- atomic I adsorbed on Si-terminated MnP-type RhSi(011) (axes b < a < c) precovered with 4.4 CH2CHCH2 per nm², in-plane cell area 1.58 nm²: rev-vdW-DF2 nearest-neighbour I_ads–Rh_surf distance 2.69 Å